DFT results

cyclo[C(C(CH2)(CH3))CHCHC(CH2)CHCH](ads) → cyclo[C(C(CH)(CH3))CHCHC(CH2)CHCH](ads) + H(ads) on Ru(0001) | rev-vdW-DF2 | TS C···H distance (bond cleavage) 1.57 Å | ν_imag of the transition state (magnitude, slab frozen) 855 1/cm | net Bader charge of the adsorbate at the transition state -0.81 e | ΔE_ZPE‡ for the forward reaction -0.11 eV
RhI adsorbed on Rh(111) | rev-vdW-DF2 (remark: this method missed its lab check) | energy of formation from Rh(s), HI(g) and H2(g) -0.76 eV
c-silicon, Hf(i), charge 0, spin 1, about C3v symmetry, nucleus: Si with 4 Si at 2.34 to 2.46 Å and 1 Hf at 2.77 Å, 2.77 Å from the atom with the most spin, mean of 3 alike | HSE06 (remark: the ground state is unsure; sensitive to the k-mesh) | Voronoi spin population of the atom 0.122 electrons | integrated s spin density inside the atomic PAW sphere 0.001 electrons | l = 1 component of the spin population in the atom's PAW sphere 0.035 electrons | d-orbital spin population in the atom's PAW sphere 0.002 electrons
amorphous HfO2 with 6.7 × 10¹⁴ OH cm⁻² originally, after conversion of 1.7 × 10¹⁴ cm⁻² of them to F, reaction OH(surface) + HF(g) → F(surface) + H2O(g), cell area 1.20 nm² | RPBE//r2SCAN+rVV10 (remark: not checked against measurements; one patch of a glass that a learned potential made) | average reaction energy from zero to this coverage -0.69 eV | avg. reaction energy, initial coverage 0.8 nm⁻², final coverage as stated -0.59 eV
breakdown of CH3CH already adsorbed on tungsten (110) into CH3* and CH* | optB88-vdW//rev-vdW-DF2 (remark: not checked against measurements) | ΔrE for separately adsorbed species -0.97 eV
gas-phase dissociative attachment of an electron to Al(OAc)3 (ionic fragment: rearranged Al(OAc)2⁻, neutral fragment: OAc) | PBE0-D3(BJ)//ωB97X-D3(BJ) (remark: not checked against measurements) | reaction threshold energy from thermochemistry at 0 K 4.63 eV
a free-standing (010) film of 9 cation layers cut from β (C2/m) Ga2O3, indexed on a 12.2 × 3.0 × 5.8 Å cell, bare | r2SCAN+rVV10 (remark: not checked against measurements) | surface stress f along the 5.81 Å cell axis (f > 0 for tension) -1.44 N/m | tension-positive surface stress at right angles to the cell's 5.81 Å side 0.54 N/m | absolute shear surface stress along the 5.81 Å lattice vector 0.61 N/m
otherwise hydrogen-covered germanium (110) face, band of the bend of GeH bonded to three Ge (4 modes per cell) at the reacting site after the step PH3(g) → PH2* + H* (at two bonded surface atoms (bare Ge and bare Ge)), simulation cell of 1.4 nm² | rev-vdW-DF2 (remark: the product may have lower forms) | intensity-weighted harmonic frequency ΣI_iω_i/ΣI_i 537 1/cm
cleavage of the Si–N bond of Si(OH)2-NH in cyclic Si(OH)2NH(SiH2NH)2, a cluster model for silicon nitride, by aqueous OH⁻, plus 3 explicit H2O, etchant conc. 1 M, proceeding associatively | B3LYP-D4/C-PCM (remark: this method missed its lab check; ωB97M-V's Si-N barriers are far below those from measured etch rates) | G(top) − G(bottom) at 25 °C for the two points that set the ωB97M-V barrier 71.7 kJ mol⁻¹
[TiF4(H2O)2]⁻(aq), octahedral coordination, spin doublet | B3LYP-D4/C-PCM with no outer waters | bond distance d(O–H) for the H with the most positive atomic charge 0.971 Å | E_ZPE 144.4 kJ mol⁻¹ | number of atoms coordinated to Ti 6
clean TiN(100) slab, C atom (in C5H5; bonded to H and 2 C; one of 3 alike) of the adsorbed product of the step RuCp2 → Ru(C5H5)* + C5H5*, surface coverage 0.86 nm⁻² | PBEsol ΔSCF on r2SCAN+rVV10 geometries (remark: its lab check passed, but had no case like this; the product may have lower forms) | EB(C 1s) (EF = 0, calibrated to one experimental line) 284.48 eV
gaseous MgF(NH2), name: amidofluoromagnesium | binary-encounter-Bethe (BEB) theory on Hartree-Fock orbitals with an ωB97M-V threshold (remark: not checked against measurements) | electron-impact TICS at 70 eV 5.98 Å² | electron-impact TICS at 100 eV 5.94 Å² | electron-impact TICS at 200 eV 4.90 Å² | electron-impact TICS at 500 eV 2.98 Å² | electron-impact TICS at 1000 eV 1.83 Å²